{"formula": "2H-AlN", "case": "substitutional gallium on the aluminum site complexed with substitutional yttrium on the aluminum site, charge +1, spin 1/2, about C1 symmetry, nucleus: N with 2 Al at 1.91 to 1.95 Å, 1 Ga at 1.97 Å and 1 Y at 2.20 Å, with the most spin", "xc": "PBEsol on HSE06 geometries", "¹⁴N Fermi contact hyperfine constant [MHz]": 15.4, "dipolar hyperfine coupling T of ¹⁴N (A∥ = A_iso + 2T) [MHz]": 20.6, "CQ(¹⁴N) [MHz]": 2.06, "spin density integrated over the atom's Voronoi cell [electrons]": 0.435}
{"formula": "c-BN", "case": "substitutional nickel on the boron site, charge +1, spin 1, about Cs symmetry, nucleus: N with 3 B at 1.53 to 1.57 Å and 1 Ni at 1.77 Å, 1.77 Å from the atom with the most spin, mean of 2 alike", "xc": "HSE06", "¹⁴N Fermi contact hyperfine constant [MHz]": 8.03, "dipolar hyperfine coupling T of ¹⁴N (A∥ = A_iso + 2T) [MHz]": 5.96, "CQ(¹⁴N) [MHz]": 0.85, "EFG asymmetry (Vxx − Vyy)/Vzz": 0.04, "spin density integrated over the atom's Voronoi cell [electrons]": 0.204, "integrated s spin density inside the atomic PAW sphere [electrons]": 0.008}
{"formula": "wurtzite GaN", "case": "substitutional arsenic on the nitrogen site complexed with substitutional manganese on the gallium site, charge -1, spin 5/2, about C3v symmetry, nucleus: N with 4 Ga at 1.96 to 1.99 Å, 2.68 Å from the atom with the most spin", "xc": "DD-PBE0 on HSE06 geometries", "¹⁴N Fermi contact hyperfine constant [MHz]": 5.44, "dipolar hyperfine coupling T of ¹⁴N (A∥ = A_iso + 2T) [MHz]": 0.39, "CQ(¹⁴N) [MHz]": 0.11, "spin density integrated over the atom's Voronoi cell [electrons]": 0.046}
{"formula": "orthorhombic Si₂N₂O", "sg": "Cmc2₁, #36", "case": "substitutional boron on the silicon site complexed with a nitrogen-on-oxygen antisite defect, charge 0, spin 1, about C1 symmetry, nucleus: N with 1 B at 1.56 Å and 2 Si at 1.73 Å, 2.45 Å from the atom with the most spin", "xc": "DD-PBE0 on HSE06 geometries", "¹⁴N Fermi contact hyperfine constant [MHz]": 8.53, "dipolar hyperfine coupling T of ¹⁴N (A∥ = A_iso + 2T) [MHz]": 3.02, "CQ(¹⁴N) [MHz]": -2.11, "spin density integrated over the atom's Voronoi cell [electrons]": 0.106}